Computed values

trigonal ordered ZnSe0.25Te0.75 (space group P3m1) by PBEsol → G_VRH 24.24 GPa, E_VRH 63.06 GPa, C11 86.89 GPa, C12 38.99 GPa
tetragonal Ga2S2Te (space group I4_1md), germanium substituting for sulfur, 1 of 16 replaced by HSE06 → calculated width of the largest electronic gap close to E_F 2.457 eV, calculated occupied-unoccupied gap 2.457 eV
Ti2MoAl (space group P4/mmm), (110) surface, 11.4 Å film by r²SCAN+SOC → electronic density of states near the Fermi level (within about 0.2 eV) 0.923 states/eV per atom
CaIrB (space group C2/m) by HISS → electronic density of states near the Fermi level (within about 0.4 eV) 0.189 states/eV per atom
monoclinic Al3GaSn4Te4 (space group Pm) by HSE06+D3(BJ) → ΔH_mix relative to GaSnTe (R-3m) and AlSnTe (R-3m) -1.205 meV atom⁻¹
Mg2Cd2S3Te (space group R3m), (11-20) surface, 8.4 Å film by r²SCAN → calculated band gap E_g 2.20 eV
Cs2NaLiGe2F12 (space group C2) by PBEsol → median of the optical transition energies 13.87 eV, ΔH_mix relative to CsLiGeF6 (P312) and CsNaGeF6 (P312) 2.653 meV atom⁻¹
orthorhombic Ir3Rh3TiAl (space group Fmmm) by vdW-DF3-opt1 (remark: doubtful: it includes the strain energy of another functional's geometry) → formation energy from the elements -0.56 eV/atom
tetragonal Li2ZnHfS4 (space group P-42m) by BLYP → formation energy from the elements -1.39 eV/atom
VPt2S4Te2 (space group C2/m), sheet, 1 layer by r²SCAN+D3(BJ) → energy of cleavage 0.42 J/m²
trigonal ordered Hf0.625Zr0.375C (space group P3m1), tungsten substituting for zirconium (site 2 of 3), 1 of 9 replaced by PBEsol → substitution energy 1.87 eV
Y3PbC (space group Pm-3m), Bi substituting for Pb, 1 in 8 by r²SCAN → electronic density of states near the Fermi level (within about 0.4 eV) 0.448 states/eV per atom
tetragonal MnAu4Al2 (space group I4/mmm), neutral aluminum vacancy, 28-atom supercell by N12 (remark: doubtful) → total spin magnetic moment of the cell 0.335 μB
Cu11Sb3 (space group Pm), neutral Sb vacancy (site 1 of 3), 28-atom cell by r²SCAN+SOC → electronic density of states near the Fermi level (within about 0.4 eV) 0.273 states/eV per atom
A15 Cr3Ge, cadmium substituting for chromium, 1 of 24 replaced by r²SCAN (remark: doubtful: it includes the strain energy of another functional's geometry) → substitution energy 2.81 eV
Li3UO4 (space group I4/mmm), neutral U vacancy, 40-atom cell by PBEsol → total spin magnetic moment of the cell 1 μB
CaMgAuAl (space group C2/m), (100) surface, 10.3 Å film by r²SCAN (remark: doubtful) → electronic density of states near the Fermi level (within about 0.2 eV) 0.376 states/eV per atom
trigonal MgHgZn2Te4 (space group P3m1) by PBEsol → hole effective mass (harmonic mean over directions) 0.160 m_e, G_VRH 16.45 GPa, E_VRH 43.80 GPa, C11 65.51 GPa, C12 33.18 GPa
orthorhombic WTiO4 (space group P2_12_12), (100) slab, 4.6 Å thick film by r²SCAN → ionization potential (IP) 5.69 eV
rhombohedral Na2AgTlCl6 (space group R3), cadmium substituting for thallium, 1 of 4 replaced by r²SCAN+rVV10 (remark: doubtful) → total spin magnetic moment of the cell 0.192 μB, highest spin moment of any atom 0.028 μB
orthorhombic In2SnO5 (space group Cmcm), (001) slab, 15.7 Å thick film by r²SCAN → surface energy γ 1.23 J/m²
HfTiCo2Cu2Al2 (space group P-4m2), neutral Ti-on-Cu antisite, 32-atom cell by r²SCAN → average outward movement of the atoms coordinating the defect site 0.016 angstrom, largest displacement of a host atom 0.067 angstrom
rhombohedral NaHS (space group R3m) by r²SCAN+D4 → formation energy from the elements -0.85 eV/atom [experiment: NaHS (II, R-3m): formation enthalpy = -236.4 kJ/mol]
monoclinic Hf4Zr2CN5 (space group C2/m), (010) slab, 14.5 Å thick film by PBEsol → electronic density of states near the Fermi level (within about 0.2 eV) 0.338 states/eV per atom
monoclinic HfSiGe5C7 (space group Cm) by evGW@r²SCAN → calculated band gap E_g 2.06 eV
rhombohedral Ag4CuS2 (space group R-3m), (0001) slab, 7.1 Å thick film by r²SCAN → electronic density of states near the Fermi level (within about 0.2 eV) 0.470 states/eV per atom
tetragonal SrMgAg5 (space group I-4m2), (100) slab, 7.2 Å thick film by r²SCAN → mean NN distance 2.828 angstrom, film thickness (nucleus to nucleus) 6.180 angstrom, separation of the closest pair of atoms 2.733 angstrom
cubic YScZnIn (space group F-43m), (110) slab, 5.0 Å thick film by LDA → electronic density of states near the Fermi level (within about 0.2 eV) 1.582 states/eV per atom
orthorhombic Ti5WRu6 (space group Immm), (001) slab, 19.4 Å thick film by PET-OMat-S (machine-learned potential) → surface energy γ 2.28 J/m²
orthorhombic Cd3Zn2S2Te3 (space group Imm2), (100) slab, 8.6 Å thick film by r²SCAN+rVV10 → E_vac − E_CBM 3.88 eV
monoclinic RbInSeS (space group P2/m) by vdW-DF-cx (remark: doubtful: it includes the strain energy of another functional's geometry) → ΔH_mix relative to RbInS2 (R-3m) and RbInSe2 (R-3m) 13.67 meV atom⁻¹
tetragonal ordered Mg0.5Zn0.5La2 (space group P4/mmm), neutral magnesium vacancy, 24-atom supercell by HSE06 → electronic density of states near the Fermi level (within about 0.4 eV) 1.022 states/eV per atom